Calculated properties

PBEsol gives Cu3BiSe4 (space group C2/m) a mean distance from the Cu site to its first shell of neighbours of 2.515 Å.